Computed values

We ran r2SCAN+rVV10 on C9H14Br2N4 (P21/m) and found that its electron effective mass m* is 5.40 m_0.
We ran r2SCAN+rVV10 on CaBi2S4 (Pnma, No. 62) and found that its theoretical min. direct gap is 1.82 eV and its theoretical Eg (with SOC) is 1.13 eV.